formula; symmetry; functional; shear elastic modulus [GPa]; E-modulus [GPa]
Sc4AuGa3; P4/mmm; r2SCAN+rVV10; 39; 102
HfNb5C6; C2/m; r²SCAN; 210; 512
HfVGe; I4/mmm; r²SCAN; 88; 219
half-Heusler HfRhBi; -; r²SCAN; 57; 150
Y3HgTe2; P-3m1; r2SCAN+rVV10; 32; 82
HoSbTe3; R-3m; r2SCAN+D4; 16; 39
BiSbS3; Pnma; r2SCAN+rVV10; 19; 49
ordered CuGaTe0.5Se1.5; C2; r2SCAN+rVV10; 31; 80